First-principles data

Compound & Space group & System & Method & Principal component of A(¹⁷O) with the smallest absolute value [MHz] & ¹⁷O principal hyperfine coupling constant (middle by magnitude) [MHz] & ¹⁷O principal hyperfine coupling constant (largest in magnitude) [MHz] & A$_{iso}$^core(¹⁷O) [MHz] \\
\hline
baddeleyite-type hafnium oxide & - & Sr replacing Hf paired with Ta replacing Hf, charge -2, spin 1/2, about C1 symmetry, nucleus: O with 1 Hf at 1.98 Å, 1 Ta at 2.00 Å and 1 Sr at 2.43 Å, 2.0 Å from the atom with the most spin & DFT-HSE06 & -2.00 & 8.73 & 10.0 & 0.79 \\
monoclinic zirconia & P2$_1$/c, #14 & W replacing Zr, charge 0, spin 1, about C1 symmetry, nucleus: O with 1 W at 2.12 Å and 3 Zr at 2.15 to 2.26 Å, 2.12 Å from the atom with the most spin & DFT-HSE06 & 0.52 & 4.38 & -5.72 & 1.38 \\